First-principles data

We ran r2SCAN on Si4GeSn3 (Pmm2) (-0.8% biaxial strain parallel to (010)) and found that its total energy per atom referenced to zero strain is 1.580 meV per atom and its mean biaxial stress (tension positive) is -1.257 GPa.
We ran HSE06 on Ti2RhAl3 (P3m1) and found that its lowest optical phonon frequency at Γ (imaginary shown as negative) is 53.53 cm⁻¹.
We ran PBEsol on ZnSrBaSi (R3m) and found that its C13 is 6.98 GPa, its C33 is 38.67 GPa, its C44 is 5.50 GPa, its ħω_p (directional average) is 1.559 eV, its in-plane Drude plasma frequency is 1.480 eV and its bare c-axis plasma frequency ωp,c is 1.707 eV.
When Al3P2As (Pmm2) is calculated with GFN1-xTB (tight binding), the volume is 21.4 Å^3/atom.
When HfSn2GeN4 (Cm) (+1% uniaxial deformation along [010]) is calculated with r2SCAN, the static dielectric constant κ is 20.0.
We ran PET-MAD-S 1.6 (machine-learned potential) on InPtRu2 (I4/mmm) and found that its formation energy from the elements is 0.14 eV/atom.
We ran HSE06 on Zn2TaMg (Fm-3m) and found that its volume is 16.4 Å^3/atom.
We ran PBEsol on NaLaSSe (R3m) and found that its orientationally averaged effective hole mass (harmonic average) is 1.288 m₀, its VRH shear modulus G is 22.59 GPa, its isotropic Young's modulus in the Voigt–Reuss–Hill (VRH) scheme is 56.70 GPa, its C11 is 86.20 GPa and its C12 is 27.68 GPa.
We ran r2SCAN on Ge4SSeTe2 (R3m) (-1% biaxial strain parallel to (0001)) and found that its total energy per atom referenced to zero strain is 1.454 meV per atom and its mean biaxial stress (tension positive) is -0.920 GPa.
When bismuth tetratitanate (C2/m) (+2% biaxial strain parallel to (001)) is calculated with HSE06 (remark: without LO-TO splitting), the highest optical phonon frequency at Γ is 912 cm⁻¹.
When Cu2LuLaO2Se2 (P4mm) is calculated with HISS, the calculated smallest direct gap is 2.616 eV.
We ran r2SCAN on L10 RhV and found that its density of electronic states g(E) within roughly 0.2 eV on either side of the Fermi level is 1.029 states/eV per atom and its average Fermi velocity is 4.574 10⁵ m/s.
When SnOs2MnSc2 (P-3m1) is calculated with AM05, the density of electronic states g(E) within roughly 0.2 eV on either side of the Fermi level is 0.489 states/eV per atom, the near-EF spin polarization is -48.77 % and the maximum atom-resolved spin moment is 3.143 μB.
We ran WC on HfGaGe (Imma) and found that its density of electronic states g(E) within roughly 0.2 eV on either side of the Fermi level is 0.522 states/eV per atom.
We ran r2SCAN on Ti2InN (P63/mmc) and found that its formation energy from the elements is -1.22 eV/atom.
When CdMgI2 (P63/mmc) is calculated with PBEsol, the formation energy from the elements is -0.71 eV/atom.
We ran LDA on CaICl (C2/m) and found that its compression modulus is 19 GPa.
When V2Au2MgBaO8 (P-3) is calculated with B1WC, the volume is 13.4 Å^3/atom.
When Al2ZnCu3 (P4/mmm) is calculated with PBEsol, the lowest optical phonon frequency at Γ (imaginary shown as negative) is 114.5 cm⁻¹.
When TaMoPt2 (Cmmm) is calculated with PBEsol, the formation energy from the elements is -0.50 eV/atom.
We ran r²SCAN+D4 on magnesium monoxide (R3m) and found that its calculated smallest direct gap is 4.339 eV. Measurements on MgO (rock-salt, Fm-3m) find a band gap of 8.0 eV (approximate value).
We ran MACE-MPA-0 (machine-learned potential) on Sn3Ag2Ba (P6/mmm) and found that its C44 is 10.11 GPa, its VRH Poisson's ratio is 0.346, its speed of sound (longitudinal, polycrystalline) is 2.845 km/s, its shear sound speed (polycrystalline) is 1.380 km/s and its Debye characteristic temperature from elastic data is 152.3 K.
We ran optB88-vdW on CdKPO4 (I-4) and found that its conduction-band effective mass is 0.54 m₀.
When Bi2LuNaO6 (R3) is calculated with r2SCAN (remark: doubtful), the static dielectric constant κ is 21.7.